Computed values

r2SCAN+rVV10 gives the reaction MoOCl4 → MoOCl3* + Cl* on hydroxylated m-ZrO₂(1̄11), bridging OH coverage 4.5 nm⁻² (slab cell with a surface area of 1.33 nm²) (remark: this method missed its lab check on barriers) an energy of the transition state with respect to the separated reactants of -1.52 eV.
r2SCAN+rVV10 predicts that the reaction P-O + H2O → P-OH + H-O of one molecule with one P-O bond in amorphous phosphosilicate with a 1:8 phosphorus-to-silicon atom ratio (represented by Si₃₂P₄O₇₄) (lowest obtained in a survey of bonds of the same type) (remark: barely checked against measurements; the glass is a bond-switching model; probably about 0.2 eV too low, to judge by coupled cluster on molecules; a higher saddle may lie on the way; the H passes by way of another atom) has a ΔE‡ (relative to the separated gas molecule and glass) of 0.69 eV.
r2SCAN+rVV10 gives the reaction [C5H7O2]* + Mo(MeCp)(CO)2(NO) → [C5H7O2]Mo(MeCp)(CO)(NO)* + CO (Mo(MeCp)(CO)2(NO) = dicarbonyl(methylcyclopentadienyl)(nitrosyl)molybdenum) at a full inhibitor layer of acetylacetone (enol) (bound by Hacac + OH* → C5H7O2* + H2O; 3.6 per nm²) on a-Al₂O₃ with a surface OH coverage of 7.2 per nm² (slab cell with a surface area of 1.11 nm²) (remark: not checked against measurements; an unconfirmed saddle; one patch of a glass that a learned potential made; the slab has a lower form) an energy of the transition state with respect to the separated reactants of 1.07 eV and a reaction barrier from the adsorbed state of 1.71 eV.
optB88-vdW//r2SCAN+rVV10 predicts that the reaction [C4H10O3P]* + Ru(chd)(CO)3 → [C4H10O3P]Ru(chd)(CO)2* + CO (Ru(chd)(CO)3 = tricarbonyl(1,3-cyclohexadiene)ruthenium) at a full inhibitor layer of butylphosphonic acid (bound by BuPO3H2 + OH* → PC4H10O3* + H2O; 3.4 per nm²) on a-SiO₂ with a surface OH coverage of 4.1 per nm² (slab cell with a surface area of 1.45 nm²) (remark: not checked against measurements; from a constrained structure, not a true saddle; one patch of a glass that a learned potential made; the slab has a lower form) has an energy of the transition state with respect to the separated reactants of 0.73 eV and a reaction barrier from the adsorbed state of 1.73 eV.